Computed values

Co1 Ni5 Rh4(110) slab in C2/m, No. 12, 10.5 Å thin film / HSE06 hybrid DFT (remark: doubtful: the run may have ended in a false, metastable or unconverged electronic or spin state) / total magnetic moment per atom 1.18 μB per atom
Co1 Ni4 Pt3 in C2, No. 5 / r2SCAN meta-GGA / total magnetic moment per atom 0.82 μB per atom
Ni3 V2(001) slab in Cmcm, No. 63, 8.2 Å thin film / r2SCAN meta-GGA / total magnetic moment per atom 0.51 μB per atom
K4 Ni1 O4 in C2/m, No. 12 / r2SCAN meta-GGA / total magnetic moment per atom 0.22 μB per atom
Ce6Ge3Br4Cl2 in C2/m / r2SCAN+D3(BJ) / total magnetic moment per atom 0.40 μB per atom
Co2AgAl4 in R3m, (11-20) surface, 7.0 Å film / r2SCAN meta-GGA / total magnetic moment per atom 0.41 μB per atom
Co1 F8 Mg2 Zn1 in P1̄, No. 2 / DFT (PBEsol) / total magnetic moment per atom 0.25 μB per atom
Rh6NiAl5 in Cmmm, (010) surface, 12.6 Å film / HISS / total magnetic moment per atom 0.18 μB per atom
C1 Cr1 N1 Zr1(112̄0) slab in R3m, No. 160, 6.3 Å thin film / HSE12s (remark: not the ground state) / total magnetic moment per atom 0.69 μB per atom
S8 V1 Zr3 in R3̄m, No. 166, two-dimensional crystal, 2L / v2-sregTM / total magnetic moment per atom 0.08 μB per atom
Hf1 O8 Sn2 V1 in Immm, No. 71 / DFT (PBEsol) / total magnetic moment per atom 0.08 μB per atom
Ti4Co3Pd in R-3m, (11-20) surface, 8.5 Å film / DFT (PBEsol) / total magnetic moment per atom 0.01 μB per atom